First-principles data

CrScSr<sub>3</sub>O<sub>6</sub> (No. 167) | r2SCAN+U | vib. free energy (50 K): 58 meV/atom | vib. free energy (100 K): 56 meV/atom | vib. free energy (200 K): 47 meV/atom | vib. free energy (298 K): 29 meV/atom | vib. free energy (600 K): -63 meV/atom | vib. free energy (1000 K): -241 meV/atom
YAg3Sc2Se6 (C2/m) | r²SCAN | vib. free energy (50 K): 20 meV/atom | vib. free energy (100 K): 12 meV/atom | vib. free energy (200 K): -17 meV/atom | vib. free energy (298 K): -58 meV/atom | vib. free energy (600 K): -227 meV/atom | vib. free energy (1000 K): -511 meV/atom
PdNiMgF<sub>6</sub> (No. 102) | r2SCAN+U | vib. free energy (50 K): 52 meV/atom | vib. free energy (100 K): 51 meV/atom | vib. free energy (200 K): 40 meV/atom | vib. free energy (298 K): 21 meV/atom | vib. free energy (600 K): -77 meV/atom | vib. free energy (1000 K): -264 meV/atom
PtCu<sub>2</sub>Er<sub>2</sub>Ba<sub>3</sub>O<sub>10</sub> (No. 12) | r²SCAN | vib. free energy (50 K): 53 meV/atom | vib. free energy (100 K): 51 meV/atom | vib. free energy (200 K): 38 meV/atom | vib. free energy (298 K): 16 meV/atom | vib. free energy (600 K): -88 meV/atom | vib. free energy (1000 K): -282 meV/atom
SrLiBO<sub>3</sub> (No. 14) | r²SCAN | vib. free energy (50 K): 88 meV/atom | vib. free energy (100 K): 86 meV/atom | vib. free energy (200 K): 78 meV/atom | vib. free energy (298 K): 64 meV/atom | vib. free energy (600 K): -14 meV/atom | vib. free energy (1000 K): -168 meV/atom
wurtzite BeTe (No. 186) | r²SCAN | vib. free energy (50 K): 51 meV/atom | vib. free energy (100 K): 48 meV/atom | vib. free energy (200 K): 34 meV/atom | vib. free energy (298 K): 11 meV/atom | vib. free energy (600 K): -98 meV/atom | vib. free energy (1000 K): -300 meV/atom
Ni2VO3(PO4) (Cm) | r2SCAN+U | vib. free energy (50 K): 82 meV/atom | vib. free energy (100 K): 81 meV/atom | vib. free energy (200 K): 73 meV/atom | vib. free energy (298 K): 58 meV/atom | vib. free energy (600 K): -19 meV/atom | vib. free energy (1000 K): -175 meV/atom
quadruple perovskite Ru<sub>4</sub>Cu<sub>3</sub>NaO<sub>12</sub> | r²SCAN | vib. free energy (50 K): 67 meV/atom | vib. free energy (100 K): 66 meV/atom | vib. free energy (200 K): 58 meV/atom | vib. free energy (298 K): 43 meV/atom | vib. free energy (600 K): -38 meV/atom | vib. free energy (1000 K): -202 meV/atom
HoPtSn (P-62m) | r²SCAN | vib. free energy (50 K): 19 meV/atom | vib. free energy (100 K): 13 meV/atom | vib. free energy (200 K): -14 meV/atom | vib. free energy (298 K): -53 meV/atom | vib. free energy (600 K): -217 meV/atom | vib. free energy (1000 K): -494 meV/atom
GaLaTe<sub>2</sub> (No. 11) | r2SCAN+rVV10 | vib. free energy (50 K): 17 meV/atom | vib. free energy (100 K): 10 meV/atom | vib. free energy (200 K): -20 meV/atom | vib. free energy (298 K): -62 meV/atom | vib. free energy (600 K): -235 meV/atom | vib. free energy (1000 K): -523 meV/atom
MnMg<sub>2</sub>BiO<sub>6</sub> (No. 146) | r2SCAN+U | vib. free energy (50 K): 66 meV/atom | vib. free energy (100 K): 65 meV/atom | vib. free energy (200 K): 58 meV/atom | vib. free energy (298 K): 44 meV/atom | vib. free energy (600 K): -37 meV/atom | vib. free energy (1000 K): -199 meV/atom
CoC2N4H2 (Pnnm) | r²SCAN | vib. free energy (50 K): 155 meV/atom | vib. free energy (100 K): 154 meV/atom | vib. free energy (200 K): 148 meV/atom | vib. free energy (298 K): 135 meV/atom | vib. free energy (600 K): 71 meV/atom | vib. free energy (1000 K): -59 meV/atom
ScPtCa<sub>2</sub>O<sub>6</sub> (No. 14) | r²SCAN | vib. free energy (50 K): 62 meV/atom | vib. free energy (100 K): 60 meV/atom | vib. free energy (200 K): 52 meV/atom | vib. free energy (298 K): 35 meV/atom | vib. free energy (600 K): -52 meV/atom | vib. free energy (1000 K): -225 meV/atom
huntite-type TbAl<sub>3</sub>B<sub>4</sub>O<sub>12</sub> | r²SCAN | vib. free energy (50 K): 109 meV/atom | vib. free energy (100 K): 108 meV/atom | vib. free energy (200 K): 104 meV/atom | vib. free energy (298 K): 94 meV/atom | vib. free energy (600 K): 36 meV/atom | vib. free energy (1000 K): -89 meV/atom
GaCaLiN<sub>2</sub> (No. 14) | r²SCAN | vib. free energy (50 K): 68 meV/atom | vib. free energy (100 K): 67 meV/atom | vib. free energy (200 K): 60 meV/atom | vib. free energy (298 K): 46 meV/atom | vib. free energy (600 K): -33 meV/atom | vib. free energy (1000 K): -193 meV/atom
CdBa<sub>2</sub>B<sub>6</sub>O<sub>12</sub> (No. 148) | r²SCAN | vib. free energy (50 K): 106 meV/atom | vib. free energy (100 K): 104 meV/atom | vib. free energy (200 K): 94 meV/atom | vib. free energy (298 K): 79 meV/atom | vib. free energy (600 K): 3 meV/atom | vib. free energy (1000 K): -146 meV/atom
Pt<sub>2</sub>Zr<sub>4</sub>N (No. 227) | r²SCAN | vib. free energy (50 K): 35 meV/atom | vib. free energy (100 K): 31 meV/atom | vib. free energy (200 K): 12 meV/atom | vib. free energy (298 K): -17 meV/atom | vib. free energy (600 K): -148 meV/atom | vib. free energy (1000 K): -380 meV/atom
Co<sub>5</sub>NiS<sub>8</sub> (No. 216) | r²SCAN | vib. free energy (50 K): 49 meV/atom | vib. free energy (100 K): 48 meV/atom | vib. free energy (200 K): 38 meV/atom | vib. free energy (298 K): 19 meV/atom | vib. free energy (600 K): -79 meV/atom | vib. free energy (1000 K): -267 meV/atom
GaMgF<sub>6</sub> (No. 225) | r²SCAN | vib. free energy (50 K): 48 meV/atom | vib. free energy (100 K): 45 meV/atom | vib. free energy (200 K): 30 meV/atom | vib. free energy (298 K): 7 meV/atom | vib. free energy (600 K): -105 meV/atom | vib. free energy (1000 K): -311 meV/atom
PdGeF<sub>6</sub> (No. 163) | r²SCAN | vib. free energy (50 K): 58 meV/atom | vib. free energy (100 K): 56 meV/atom | vib. free energy (200 K): 45 meV/atom | vib. free energy (298 K): 26 meV/atom | vib. free energy (600 K): -70 meV/atom | vib. free energy (1000 K): -253 meV/atom
SmAuSn (P63mc) | r²SCAN | vib. free energy (50 K): 18 meV/atom | vib. free energy (100 K): 10 meV/atom | vib. free energy (200 K): -19 meV/atom | vib. free energy (298 K): -60 meV/atom | vib. free energy (600 K): -231 meV/atom | vib. free energy (1000 K): -517 meV/atom
In<sub>3</sub>GeO<sub>6</sub> (No. 36) | r²SCAN | vib. free energy (50 K): 56 meV/atom | vib. free energy (100 K): 54 meV/atom | vib. free energy (200 K): 43 meV/atom | vib. free energy (298 K): 23 meV/atom | vib. free energy (600 K): -76 meV/atom | vib. free energy (1000 K): -263 meV/atom
Sr2CoGe2O7 (P-421m) | r2SCAN+U | vib. free energy (50 K): 63 meV/atom | vib. free energy (100 K): 61 meV/atom | vib. free energy (200 K): 49 meV/atom | vib. free energy (298 K): 29 meV/atom | vib. free energy (600 K): -69 meV/atom | vib. free energy (1000 K): -254 meV/atom
SnGa<sub>4</sub>O<sub>8</sub> (No. 12) | r²SCAN | vib. free energy (50 K): 72 meV/atom | vib. free energy (100 K): 71 meV/atom | vib. free energy (200 K): 64 meV/atom | vib. free energy (298 K): 49 meV/atom | vib. free energy (600 K): -30 meV/atom | vib. free energy (1000 K): -189 meV/atom